Computed values

- AsBIn₄P₂Sb₂ (space group Cm): r2SCAN ΔHf -0.1 eV per atom
- ScGa₂AlN₄ (scandium gallium aluminum nitride) (space group Amm2), uniaxial [100] strain of +1.5%: WC strain energy per atom 1.861 meV atom⁻¹, uniaxial stress σ (positive in tension) 3.302 GPa
- potassium nitrate (KNO₃) (space group R32): r2SCAN calculated lowest direct bandgap 3.800 eV
- CaTiNiAs₂ (calcium titanium nickel arsenide) (space group I4̄m2): optB86b-vdW mean density of states in a window of roughly ±0.2 eV centred on EF 0.254 states/eV per atom